barium scandium molybdenum oxide (Ba2ScMoO6) (I4/mmm); r2SCAN+U; K0 159 GPa
thallium yttrium indium chloride (Tl2YInCl6) (R3); r2SCAN+rVV10; number of electrons in occupied 6s states per Tl atom 1.9; centroid of the occupied Tl 6s PDOS (E_VBM = 0) -3.85 eV; number of electrons in occupied 6p states per Tl atom 0.7; number of electrons in occupied 4d states per Y atom 1.6; number of electrons in occupied 5s states per In atom 1.9; centroid of the occupied In 5s PDOS (E_VBM = 0) -1.85 eV
CsRbIn2Cl4 (P2/m); r2SCAN+rVV10; number of electrons in occupied 5p states per Cs atom 6.0; centroid of the occupied Cs 5p PDOS (E_VBM = 0) -7.62 eV; number of electrons in occupied 4p states per Rb atom 6.0; centroid of the occupied Rb 4p PDOS (E_VBM = 0) -10.26 eV; number of electrons in occupied 5s states per In atom 1.9; centroid of the occupied In 5s PDOS (E_VBM = 0) -2.26 eV
Br2FTl (C2/m); r2SCAN+rVV10; electron effective mass m* 0.54 mₑ
Sc-Co-Ag-Zn compound Sc2Co2AgZn5 (P4/mbm); r2SCAN meta-GGA; ⟨V_Bader⟩(Sc) 11.2 Å³; ⟨V_Bader⟩(Co) 15.3 Å³; ⟨V_Bader⟩(Ag) 19.9 Å³; ⟨V_Bader⟩(Zn) 15.8 Å³
Sr-Ir-Cu-Sn compound Sr2Ir3CuSn4 (P-4m2); r2SCAN meta-GGA; Fermi-level DOS including spin-orbit effects 0.60 per eV per atom
lanthanum rhodium oxide (La3RhO7) (Cmcm); r2SCAN meta-GGA; average Bader charge of La 2.15 e; average Bader charge of Rh 1.78 e; average Bader charge of O -1.18 e
magnesium sulphide (MgS) (R3m); GW (G0W0@r2SCAN); calculated band gap Eg 5.57 eV
O3PTl2 (Pbca); r2SCAN shifted to the HSE06 gap; energy at which direct absorption first reaches 1 per micrometre 3.63 eV; calculated E_onset − Eg 0.18 eV; energy at which direct absorption first reaches 10 per micrometre 4.04 eV; linear absorption coefficient (direct transitions, 589 nm) 0.00 per μm; ideal solar cell efficiency for a 0.5 μm thick absorber with direct absorption only 0.7 %
RbCe2(PO4)3 (R-3c); r2SCAN meta-GGA; E_form -2.91 eV/atom
calcium iridium arsenide (CaIr2As2) (P3221); r2SCAN meta-GGA; energy above the convex hull 58 meV atom⁻¹; cohesive energy of the solid 5.09 eV/atom; mass per unit volume 9.59 g/cm³; formation enthalpy with spin-orbit coupling -0.649 eV/atom
cesium rubidium scandium chloride (CsRb2ScCl6) (P21/c); r2SCAN+rVV10; E_form -2.43 eV/atom
AlB2-type hafnium diboride; r2SCAN meta-GGA; K0 257 GPa [experiment: bulk modulus = 210 GPa (298 K, derived from measured Young's and shear moduli; common value for TiB2, ZrB2 and HfB2)]
CaU3P4 (Cmmm); r2SCAN meta-GGA; ħω_p 2.21 eV; Fermi-surface rms average of vF 2.40 ×10⁵ m/s; figure of merit ρ0λ 30.3 ×10⁻¹⁶ Ω m²; min. plasma freq. 2.07 eV; Drude plasma energy (maximum over directions) 2.38 eV; resistivity × MFP along the best axis 27.0 ×10⁻¹⁶ Ω m²
Cl2Hg3O2 (P21/c); r2SCAN meta-GGA; ⟨V_Bader⟩(Hg) 20.5 Å³; ⟨V_Bader⟩(O) 12.3 Å³; ⟨V_Bader⟩(Cl) 26.4 Å³
barium silver bismuth oxide (Ba3AgBiO6) (R-3c); r2SCAN meta-GGA; K0 87 GPa